Simulation summary

At the DFT-HSE06 level, ScAl3N4 (P3m1) shows a calculated minimum direct band gap of 4.336 eV.